Computed values

At the DFT (r2SCAN) level, ordered Ga₁.₅Al₀.₅NP (Pm) shows a m_e* of 0.19 m₀.
According to DFT (r2SCAN), Ni₃Te₄ (R-3m) (pressurized to 10 GPa) has a relative change in volume ΔV/V_0 of -10.68 %.
According to PET-OMAD-S+D3(BJ) (machine-learned potential), P₄SeO₇ (P-1) (pressurized to 4 GPa) has an average volume per atom of 13 Å³/atom.
At the PET-OMat-S (machine-learned potential) level, TiRuNi2Si5 (P3m1) shows a c44 of 65.85 GPa, a Poisson's ratio (Hill) of 0.337, a polycrystalline longitudinal sound velocity of 6.589 km s⁻¹, a transverse acoustic velocity v_T in polycrystalline form of 3.265 km s⁻¹ and a Debye characteristic temperature from elastic data of 449.0 K.
At the PET-OMAD-S+D3(BJ) (machine-learned potential) level, InSbSeTe2 (R3m) shows an arithmetic mean of the Voigt and Reuss shear moduli of 18.63 GPa, a VRH Young's modulus of 49.35 GPa, a c11 of 77.28 GPa, a c12 of 33.69 GPa, a c13 of 37.33 GPa and a c33 of 55.62 GPa.
According to DFT (r2SCAN), MgCdZn2S4 (R3m) (-1.5% biaxial strain in the (0001) plane) has a m_e* of 0.21 m₀.
At the DFT (PBEsol) level, AuPt₃Zr₂Hf₂ (P1) shows a N(E) within ~0.4 eV of E_F of 0.822 states/eV per atom and a total-energy difference E − E(ordered I4mm) of -8.340 meV per atom.
At the DFT (r2SCAN) level, CuPd₃La₂Si₄ (P-4m2) (remark: doubtful) shows a N(E) within ~0.2 eV of E_F of 0.428 states/eV per atom.
At the DFT (PBEsol) level, Ga₂Ni₄La₂Ca (C2/m) shows a ΔH_f of -0.5 eV per atom.
At the DFT (LDA) level, Ta2NbIr3Ga3 (Amm2) (Amm2 order with 0% unlike pairs) shows a N(E) within ~0.4 eV of E_F of 0.385 states/eV per atom.
According to HISS, ordered ScHf₀.₅Zr₁.₅Zn₃ (I4mm) has a N(E) within ~0.4 eV of E_F of 0.463 states/eV per atom.
According to r2SCAN+rVV10, Sn₃WSe₈ (P3m1) (remark: doubtful: the average over energy may be far from the value at the Fermi level itself, and can even change the other way) has a N(E) within ~0.4 eV of E_F of 0.204 states/eV per atom.
At the hybrid DFT (HSE06) level, MAX-phase GaV₂C (+2.4% equibiaxial strain in (10-10)) shows a calculated bandgap energy of 0.0 eV.
According to EV93, ordered Cd₀.₂₅Hg₀.₂₅Zn₀.₅S (I-42m) has a m_e* of 0.18 m₀.
According to DFT (PBEsol), Ni₂Cu₂RhAl (Imm2) has an average volume per atom of 12 Å³/atom.
According to SevenNet-0 (machine-learned potential), Ti4NbC3N2 (R-3m) has a c44 of 164.4 GPa, a Poisson's ratio (Hill) of 0.284, a polycrystalline longitudinal sound velocity of 9.035 km s⁻¹, a transverse acoustic velocity v_T in polycrystalline form of 4.962 km s⁻¹ and a Debye characteristic temperature from elastic data of 758.3 K.